Task: estimate the DD-PBE0 on HSE06 geometries result for Tc substituting for Hf in monoclinic HfO₂ (charge -1, spin 1, about C1 symmetry, nucleus: Hf with 7 O at 2.04 to 2.24 Å, 3.15 Å from the atom with the most spin).
Answer: spin density integrated over the atom's Voronoi cell 0.002 electrons